Calculated properties

According to r2SCAN+rVV10, gallium niobate [No. 12] (+4.5% biaxial strain in (010), no Poisson relaxation) has a theoretical smallest direct gap of 4.241 eV.

According to SevenNet-0+D3(BJ) (machine-learned potential), K2TiF4Cl2 [C2/m] has an elastic Debye temperature of 241.0 K.